The (110) surface of RbTlTi2O5 (Cm) was studied in r²SCAN, where its surface energy equals 0.52 J/m2.